crystal, space group, case, theory, remark, result
LaBaF₅, C2/c, "neutral copper interstitial, 28-site supercell", r²SCAN+rVV10, -, total spin moment per cell 1 μ_B; maximum local spin moment 0.126 μ_B
ZnAu₂Y₃ (110) surface, P4/mmm, 7.5 Å thin film, r2SCAN meta-GGA, -, surface energy σ 1.13 J m-2
ZnRh₅Sc₂B₂, P4/mbm, "neutral rhodium antisite on the zinc site, 40-site supercell", r2SCAN meta-GGA, -, "avg. 1NN radial relaxation around the defect (+ outward, − inward) 0.000 Å; maximum atomic displacement in the host lattice 0.071 Å"
Pb₅Se₂Te₃ (100) surface, Immm, 8.9 Å thin film, WC, "doubtful: the cells may differ in a second way, such as a distortion that only some of them made, so their differences needn't come from the stated change", electron affinity 3.73 eV
Li3AlGa2O6, C2/m, -, SevenNet-0 (machine-learned potential), -, aggregate shear-wave velocity VS 3.883 km s⁻¹; θD from elastic constants 621.3 K
Cd3HgSe2S2, Amm2, -, DFT (PBEsol), -, Hill-averaged shear modulus GH 15.80 GPa; E_VRH 43.34 GPa; highest Γ-point phonon frequency of the simulation cell 268.1 cm⁻¹; mixing enthalpy with respect to Amm2 Cd₃HgS₄ and Amm2 Cd₃HgSe₄ 5.742 meV per atom; Poisson's ratio from the Hill-averaged bulk and shear moduli 0.372; vL (polycrystal) 3.619 km s⁻¹
Ni₄Cr (101) surface, I4/m, 8.7 Å thin film, mBEEF, doubtful: it includes the strain energy of another functional's geometry, surface energy σ 2.87 J m-2
AgMo₆ (010) surface, Fmmm, 11.0 Å thin film, r2SCAN meta-GGA, -, WF 4.54 eV
GaI2, C2, "(100) surface, 12.4 Å film", DFT (PBEsol), -, surface energy σ 0.07 J m-2
Au5CuSn6, P-31m, "(11-20) surface, 3.7 Å film", HSE06 hybrid DFT, -, electronic density of states near the Fermi level (within about 0.2 eV) 0.400 states/eV per atom
Zr2Ti4CrN7, I4/mmm, "V substituting for Ti (site 2 of 2), 12.5% V", PBEsol+DMFT, not the ground state, largest long-lived d-shell local moment in the paramagnetic state 2.226 μ_B; max. instantaneous d moment 2.717 μ_B
Sb4STe5, C2/m, "sheet, 2 layers", r²SCAN+D3(BJ), -, cleavage energy Ecl 0.33 J m-2
In₈PAs₇, Pmm2, "selenium on the arsenic site (site 5 of 5), on 1 of 14 sublattice sites", r2SCAN meta-GGA, -, ΔE_sub 0.11 eV
PtRu (110) surface, P4/nmm, 3.8 Å thin film, HSEsol, doubtful: it includes the strain energy of another functional's geometry, surface energy σ 2.86 J m-2
MgTa2S4, Imm2, "Sb substituting for S (4-fold site), 1 in 20", TM, -, calculated HOMO-LUMO gap 0.000 eV
GdScGe, I4/mmm, "(100) surface, 6.3 Å film", HSE06 hybrid DFT, -, magnetization M 2.83 Bohr magnetons per atom
SnRh₆Mg₅, Cmmm, -, HISS, -, electronic density of states near the Fermi level (within about 0.4 eV) 0.297 states/eV per atom
In₂SrP₂, R3̄m, "zinc on the indium site, on 1 of 14 sublattice sites", HSE06 hybrid DFT, doubtful, ΔE_sub 0.66 eV
SnIn₂SrO₆ (112̄0) surface, R3̄, 8.3 Å thin film, HISS+SOC, doubtful: it includes the strain energy of another functional's geometry, surface energy σ 1.14 J m-2
Al₂Ru₃Ti (110) surface, P4/mmm, 8.5 Å thin film, GAM, doubtful: it includes the strain energy of another functional's geometry, surface energy σ 2.73 J m-2
RhCo, P4/mmm, "(110) surface, 9.2 Å film", DFT (PBEsol), -, electronic density of states near the Fermi level (within about 0.2 eV) 1.764 states/eV per atom; spin polarization around the Fermi energy -27.43 %; maximum local spin moment 1.829 μ_B
PtCuF₆ (101̄0) surface, R3̄, 5.8 Å thin film, HSE06 hybrid DFT, -, magnetization M 0.12 Bohr magnetons per atom
SnGe₃O₄, P1, -, rev-vdW-DF2, -, average volume per atom 17.0 Å^3/atom
In₅N₂As₃, Cm, "sulfur on the nitrogen site, on 1 of 6 sublattice sites", WC, -, electronic density of states near the Fermi level (within about 0.4 eV) 0.132 states/eV per atom
Ag3Cu, P4/nmm, -, r2SCAN meta-GGA, -, average volume per atom 15.8 Å^3/atom
HfTiNi2, R-3m, "(11-20) surface, 6.2 Å film", HSEsol, -, WF 3.97 eV
NbPd8, -, "(100) film, about 8 Å thick ({110} on the underlying cubic axes)", DFT (PBEsol), -, electronic density of states near the Fermi level (within about 0.2 eV) 1.103 states/eV per atom
AuPtMg₂Ba, I4mm, "neutral platinum antisite on the gold site, 25-site supercell", DFT-LDA, -, electronic density of states near the Fermi level (within about 0.4 eV) 0.397 states/eV per atom
Al₃MnSc₃Si₂, P31m, -, r2SCAN meta-GGA, not the ground state, electronic density of states near the Fermi level (within about 0.4 eV) 0.475 states/eV per atom; spin polarization around the Fermi energy -34.49 %; maximum local spin moment 2.661 μ_B
Co₂Ag₃CuCa₄O₄S₄, C222, -, DFT (PBEsol), -, theoretical density 5.360 g/cm^3; ⟨dNN⟩ 2.326 Å; lattice constant a 5.401 Å; unit cell dimension b 18.21 Å; c-axis lattice parameter 5.401 Å; mean Cu–neighbor distance (8 nearest neighbors) 2.624 Å
SnTi₂Hf₂S₁₀, -, "arsenic on the sulfur site (next to 1 Sn and 2 Ti) in a sheet, on 1 of 30 sublattice sites", WC, doubtful: it includes the strain energy of another functional's geometry, ΔE_sub 2.25 eV
BiInCsH, P3m1, -, PET-MAD-S 1.6 (machine-learned potential), -, compression modulus 21 GPa